First-principles data

* ordered In$_{0.6}$Al$_{0.4}$As$_{0.2}$Sb$_{0.8}$ (C2, no. 5): LDA (remark: doubtful: it includes the strain energy of another functional's geometry) ΔE$_f$ -0.17 eV/atom
* Pt$_5$In$_2$Ga (Pbam, no. 55): HSE06 ΔE$_f$ -0.66 eV/atom
* Sr$_3$ZnNb$_2$O$_9$ (P$\bar{3}$m1, no. 164): MACE-MPA-0+D3(BJ) (machine-learned potential) ΔE$_f$ -2.89 eV/atom
* ordered Cs$_{0.5}$NaLi$_{1.5}$Bi (P3m1, no. 156): r²SCAN ΔE$_f$ -0.51 eV/atom